Calculations on a boron-for-indium substitution in ZnInGaO4 (R3m) (ordered model, charge +3, 1 unpaired electron, B relaxed off the site) with PBEsol yield an on-site force constant of B along the softest direction of 21.3 eV/Å², an intermediate principal value of the onsite force-constant tensor Φii of the boron atom of 24.3 eV/Å² and an on-site force constant of B along the stiffest direction of 27.9 eV/Å².
With PBEsol, we obtain for a boron-for-oxygen substitution in c-In2O3 (charge +5, B relaxed off the site, like an interstitial beside a vacancy) an on-site force constant of B along the softest direction of 25.9 eV/Å², an intermediate principal value of the onsite force-constant tensor Φii of the boron atom of 29.1 eV/Å² and an on-site force constant of B along the stiffest direction of 32.6 eV/Å².